CaAsSe3 in P21/c was studied in r²SCAN+rVV10, where its closest As–Se contact distance equals 2.30 Å and its closest Ca–Se contact distance equals 3.02 Å.
Within r2SCAN meta-GGA, Na2Au2Zn in Immm is found to have a closest Au–Zn contact distance of 2.59 Å and a closest Na–Au contact distance of 3.08 Å.
Within r²SCAN+U, tetragonal Cs4LaNp3O12 in I4/mmm, #139 is found to have a closest Np–O contact distance of 1.94 Å, a closest La–O contact distance of 2.42 Å and a closest Cs–O contact distance of 3.13 Å.
Within r2SCAN meta-GGA, tetragonal CeIr4B4 in P4_2/n, #86 is found to have a NN B–B separation of 1.86 Å, a closest Ir–B contact distance of 2.09 Å and a closest Ce–B contact distance of 2.91 Å.